formula	symmetry	method	lattice parameter a [Å]	unit cell dimension c [Å]	D$_{calc}$ [g/cc]	average nearest-neighbor distance [Å]
Cd$_6$PbS$_3$Se$_4$	R3m	r2SCAN	3.999	68.77	6.765	2.804